triclinic C<sub>11</sub>H<sub>9</sub>Cl<sub>2</sub>NO<sub>2</sub> in P-1
functional: r²SCAN+rVV10
nearest neighbours (C–H): 1.08 Å
nearest neighbours (C–O): 1.21 Å
nearest neighbours (C–N): 1.28 Å
nearest neighbours (C–C): 1.38 Å
nearest neighbours (C–Cl): 1.73 Å